Simulation summary

Within r²SCAN, CaCo4P2 (space group P42/mnm) is found to have a maximum integrated spin magnetization within an atomic sphere of 1.22 Bohr magnetons, a splitting between spin-up and spin-down bands averaged over the top 1 eV of filled states of 0.017 eV, a mean spin-splitting energy over the first 1 eV of the unoccupied bands of 0.034 eV, a maximum spin polarisation of the current of 0.0 % and an E(best non-AM order) − E(best AM order) of 0.3 meV per magnetic atom.